{"compound": "Mo(110) + 0.5 ML O (3-fold hollow, 2×1)", "system": "one impact of a neutral 15 eV Ar atom, incident along the normal, aimed at a point 0.1 Å from the highest Mo atom, on a line that passes 1.77 Å from O 1.1 Å above the top and 1.78 Å from O 1.1 Å above the top, slab at 0 K, depths below the host's highest atom, negative above it", "method": "r²SCAN molecular dynamics", "remark": "one trajectory, not a mean", "ΔE_pot at 1.3 fs [eV]": -0.03, "ΔE_pot at 8.9 fs [eV]": 0.02, "ΔE_pot at 16.6 fs [eV]": 0.61, "ΔE_pot at 24.7 fs [eV]": 2.88, "ΔE_pot at 36.3 fs [eV]": 10.48, "ΔE_pot at 51.4 fs [eV]": 3.93}
{"compound": "tetragonal IrO₂ (iridium(IV) oxide)", "space_group": "#136", "system": "interstitial Ge diffusion", "method": "r²SCAN", "Bader charge on Ge at the saddle point [e]": 2.24, "local magnetic moment on Ge in the transition state [μ_B]": 0, "saddle-point relaxation volume [Å3]": 15.1, "closest Ge-O contact in the saddle-point configuration [angstrom]": 1.81}